r²SCAN predicts that a Zn atom (with a share of the trapped electrons; neighbours O at 1.92, 1.96 and 2.01 Å; nearest metal In at 2.63 Å; 2.15 Å from the defect) at an O vacancy holding one H (charge -1; as H on metal; the missing O was bonded to 2 In and 1 Zn; nearest metals In at 1.9 Å, Zn at 2.2 Å, In at 2.2 Å, Ga at 3.3 Å and Ga at 3.6 Å) in amorphous form of InGaZnO4 (remark: not checked against measurements; a learned potential made the glass; it may ionize in a larger cell; metals trap two of the electrons, and in HSE06 such forms are almost never as stable as charge +1; includes a lasting rearrangement of the glass; without the cell's charged background, about 0.2 eV higher per unit of positive charge; with the core hole its sign may differ) has an initial-state ΔBE(Zn 1s) vs. the Zn mean in the defect-free film of 0.09 eV and a change in the atom's initial-state Zn 1s binding energy on introducing the defect of 0.51 eV.
r²SCAN predicts that a Zn atom (bonded to 4 O; 3.90 Å from the defect) at interstitial H (charge -1; as a hydroxyl; nearest metals Zn at 2.2 Å, Zn at 2.7 Å, In at 2.7 Å, Zn at 2.7 Å and Zn at 2.8 Å) in amorphous In-Ga-Zn oxide (In:Ga:Zn = 1:1:4) (remark: not checked against measurements; a learned potential made the glass; it may ionize in a larger cell; metals trap two of the electrons, and in HSE06 such forms are almost never as stable as charge +1; without the cell's charged background, about 0.2 eV higher per unit of positive charge; with the core hole its sign may differ) has an initial-state ΔBE(Zn 1s) vs. the Zn mean in the defect-free film of -0.24 eV and a change in the atom's initial-state Zn 1s binding energy on introducing the defect of -0.03 eV.
r²SCAN predicts that a Zn atom (neighbours O at 1.92, 1.94, 2.00 and 2.05 Å; nearest metal Zn at 2.90 Å) in amorphous indium gallium zinc oxide with an atomic ratio of In:Ga:Zn = 1:1:2 (defect-free, quenched sample 6) (remark: not checked against measurements; a learned potential made the glass) has an initial-state ΔBE(Zn 1s) vs. the Zn mean in the defect-free film of 0.12 eV.
r²SCAN gives a Zn atom (bonded to 4 O; 3.90 Å from the defect) (the lower in shift of 2 such) at an O vacancy (charge +2; the missing O was bonded to 1 In, 2 Ga and 1 Zn; nearest metals Ga at 2.4 Å, Zn at 2.5 Å, In at 2.5 Å, Ga at 2.8 Å and Ga at 3.6 Å) in amorphous indium gallium zinc oxide with an atomic ratio of In:Ga:Zn = 1:2:1 (remark: not checked against measurements; a learned potential made the glass; without the cell's charged background, about 0.2 eV higher per unit of positive charge; with the core hole its sign may differ) an initial-state ΔBE(Zn 1s) vs. the Zn mean in the defect-free film of 0.07 eV and a change in the atom's initial-state Zn 1s binding energy on introducing the defect of 0.03 eV.
r²SCAN gives a Zn atom (bonded to 4 O; 3.73 Å from the defect) at an O vacancy (charge 0; the missing O was bonded to 2 In, 1 Ga and 1 Zn; nearest metals Zn at 1.7 Å, Ga at 1.7 Å, In at 2.6 Å, In at 3.0 Å and In at 3.7 Å) in amorphous indium gallium zinc oxide with an atomic ratio of In:Ga:Zn = 3:2:1 (remark: not checked against measurements; a learned potential made the glass; with the core hole its sign may differ) an initial-state ΔBE(Zn 1s) vs. the Zn mean in the defect-free film of 0.00 eV and a change in the atom's initial-state Zn 1s binding energy on introducing the defect of -0.09 eV.
r²SCAN gives a Zn atom (neighbours O at 2.02, 2.15, 2.18, 2.19 and 2.29 Å; H at 1.76 Å; nearest metal Ga at 3.05 Å; 1.76 Å from the defect) at interstitial H (charge -1; as H on metal; nearest metals Zn at 1.8 Å, In at 1.8 Å, Ga at 2.5 Å, Ga at 3.1 Å and In at 3.2 Å) in amorphous indium gallium zinc oxide with an atomic ratio of In:Ga:Zn = 2:2:1 (remark: not checked against measurements; a learned potential made the glass; usually not the lowest form at this charge; without the cell's charged background, about 0.2 eV higher per unit of positive charge; with the core hole its sign may differ) an initial-state ΔBE(Zn 1s) vs. the Zn mean in the defect-free film of -0.04 eV and a change in the atom's initial-state Zn 1s binding energy on introducing the defect of -0.16 eV.
r²SCAN predicts that a Zn atom (with a share of the trapped electrons; neighbours O at 1.98, 2.02 and 2.10 Å; nearest metal Ga at 2.47 Å; 1.61 Å from the defect) at an O vacancy holding one H (charge -1; as H on metal; the missing O was bonded to 1 Ga and 3 Zn; nearest metals Ga at 1.6 Å, Zn at 1.6 Å, Ga at 2.0 Å, Ga at 3.2 Å and Ga at 3.3 Å) in amorphous indium gallium zinc oxide with an atomic ratio of In:Ga:Zn = 1:3:2 (remark: not checked against measurements; a learned potential made the glass; it may ionize in a larger cell; metals trap two of the electrons, and in HSE06 such forms are almost never as stable as charge +1; without the cell's charged background, about 0.2 eV higher per unit of positive charge; with the core hole its sign may differ) has an initial-state ΔBE(Zn 1s) vs. the Zn mean in the defect-free film of 0.20 eV and a change in the atom's initial-state Zn 1s binding energy on introducing the defect of 0.72 eV.
r²SCAN gives a Zn atom (bonded to 4 O; 2.33 Å from the defect) at interstitial H (charge +1; as a hydroxyl; nearest metals Zn at 2.3 Å, In at 2.7 Å, Zn at 2.7 Å, Zn at 2.8 Å and In at 2.8 Å) in amorphous ternary oxide containing indium and zinc in a mole ratio of 1 to 3 (remark: not checked against measurements; a learned potential made the glass; without the cell's charged background, about 0.2 eV higher per unit of positive charge; with the core hole its sign may differ) an initial-state ΔBE(Zn 1s) vs. the Zn mean in the defect-free film of 0.26 eV and a change in the atom's initial-state Zn 1s binding energy on introducing the defect of 0.12 eV.
r²SCAN gives a Zn atom (bonded to 4 O; 2.25 Å from the defect) at an O vacancy holding one H (charge -1; as H on metal; the missing O was bonded to 3 In and 1 Ga; nearest metals Ga at 1.6 Å, In at 2.2 Å, In at 2.4 Å, In at 2.5 Å and Ga at 3.4 Å) in amorphous indium gallium zinc oxide with an atomic ratio of In:Ga:Zn = 2:1:2 (remark: not checked against measurements; a learned potential made the glass; the structure isn't a minimum in HSE06; it may ionize in a larger cell; metals trap two of the electrons, and in HSE06 such forms are almost never as stable as charge +1; without the cell's charged background, about 0.2 eV higher per unit of positive charge; with the core hole its sign may differ) an initial-state ΔBE(Zn 1s) vs. the Zn mean in the defect-free film of 0.11 eV and a change in the atom's initial-state Zn 1s binding energy on introducing the defect of 0.00 eV.
r²SCAN predicts that a Zn atom (bonded to 4 O and 1 H; to 4 O without the defect; 2.16 Å from the defect) at interstitial H (charge -1; as H on metal; nearest metals Zn at 1.7 Å, Zn at 2.0 Å, Zn at 2.2 Å, Zn at 3.0 Å and Ga at 3.2 Å) in amorphous Ga-Zn oxide (Ga:Zn = 1:5) (remark: not checked against measurements; a learned potential made the glass; usually not the lowest form at this charge; without the cell's charged background, about 0.2 eV higher per unit of positive charge; with the core hole its sign may differ) has an initial-state ΔBE(Zn 1s) vs. the Zn mean in the defect-free film of -0.23 eV and a change in the atom's initial-state Zn 1s binding energy on introducing the defect of -0.23 eV.
r²SCAN gives a Zn atom (bonded to 4 O; 3.01 Å from the defect) at an O vacancy holding one H (charge +1; as H on metal; the missing O was bonded to 2 In and 2 Zn; nearest metals Zn at 1.9 Å, In at 2.0 Å, In at 2.2 Å, Zn at 2.4 Å and Zn at 3.0 Å) in amorphous indium gallium zinc oxide with an atomic ratio of In:Ga:Zn = 5:1:6 (remark: not checked against measurements; a learned potential made the glass; without the cell's charged background, about 0.2 eV higher per unit of positive charge; with the core hole its sign may differ) an initial-state ΔBE(Zn 1s) vs. the Zn mean in the defect-free film of 0.37 eV and a change in the atom's initial-state Zn 1s binding energy on introducing the defect of 0.00 eV.
r²SCAN gives a Zn atom (bonded to 5 O; 3.40 Å from the defect) at interstitial H (charge -1; as H on metal; nearest metals Zn at 1.6 Å, Zn at 1.7 Å, Ga at 2.3 Å, Zn at 2.9 Å and Zn at 3.0 Å) in amorphous indium gallium zinc oxide with an atomic ratio of In:Ga:Zn = 1:3:6 (remark: not checked against measurements; a learned potential made the glass; usually not the lowest form at this charge; without the cell's charged background, about 0.2 eV higher per unit of positive charge; with the core hole its sign may differ) an initial-state ΔBE(Zn 1s) vs. the Zn mean in the defect-free film of -0.31 eV and a change in the atom's initial-state Zn 1s binding energy on introducing the defect of -0.03 eV.
r²SCAN gives a Zn atom (bonded to 4 O; 3.44 Å from the defect) at an O vacancy (charge +2; the missing O was bonded to 2 In and 2 Zn; nearest metals In at 2.0 Å, Zn at 2.3 Å, Zn at 2.3 Å, In at 3.0 Å and Zn at 3.4 Å) in amorphous indium gallium zinc oxide with an atomic ratio of In:Ga:Zn = 3:1:1 (remark: not checked against measurements; a learned potential made the glass; includes a lasting rearrangement of the glass; without the cell's charged background, about 0.2 eV higher per unit of positive charge; with the core hole its sign may differ) an initial-state ΔBE(Zn 1s) vs. the Zn mean in the defect-free film of 0.29 eV and a change in the atom's initial-state Zn 1s binding energy on introducing the defect of 0.12 eV.
r²SCAN gives a Zn atom (bonded to 4 O; 3.39 Å from the defect) at an O vacancy (charge 0; the missing O was bonded to 2 Ga and 1 Zn; nearest metals Ga at 1.6 Å, Ga at 1.6 Å, Zn at 2.9 Å, Zn at 3.4 Å and Zn at 3.4 Å) in amorphous ternary oxide containing gallium and zinc in a mole ratio of 1 to 2 (remark: not checked against measurements; a learned potential made the glass; includes a lasting rearrangement of the glass; with the core hole its sign may differ) an initial-state ΔBE(Zn 1s) vs. the Zn mean in the defect-free film of 0.09 eV and a change in the atom's initial-state Zn 1s binding energy on introducing the defect of 0.04 eV.
r²SCAN predicts that a Zn atom (bonded to 4 O; 3.75 Å from the defect) at interstitial H (charge -1; as H on metal; nearest metals Zn at 1.7 Å, Ga at 1.7 Å, Zn at 2.8 Å, Zn at 2.9 Å and Ga at 3.1 Å) in amorphous indium gallium zinc oxide with an atomic ratio of In:Ga:Zn = 5:1:3 (remark: not checked against measurements; a learned potential made the glass; usually not the lowest form at this charge; includes a lasting rearrangement of the glass; without the cell's charged background, about 0.2 eV higher per unit of positive charge; with the core hole its sign may differ) has an initial-state ΔBE(Zn 1s) vs. the Zn mean in the defect-free film of 0.00 eV and a change in the atom's initial-state Zn 1s binding energy on introducing the defect of -0.65 eV.
r²SCAN gives a Zn atom (bonded to 4 O; 2.80 Å from the defect) at interstitial H (charge -1; as a hydroxyl; nearest metals Ga at 2.3 Å, Zn at 2.5 Å, Zn at 2.8 Å, Zn at 2.9 Å and Zn at 3.0 Å) in amorphous Ga-Zn oxide (Ga:Zn = 1:1) (remark: not checked against measurements; a learned potential made the glass; metals trap two of the electrons, and in HSE06 such forms are almost never as stable as charge +1; includes a lasting rearrangement of the glass; without the cell's charged background, about 0.2 eV higher per unit of positive charge; with the core hole its sign may differ) an initial-state ΔBE(Zn 1s) vs. the Zn mean in the defect-free film of -0.29 eV and a change in the atom's initial-state Zn 1s binding energy on introducing the defect of 0.18 eV.